First-principles data

TaWSSe₃ in P3m1, biaxially strained by -0.75% in the (0001) plane by PBE+D3(BJ) => calculated band gap 0.00 eV
GaAlN₂ in P3m1 by LDA => calculated band gap 2.26 eV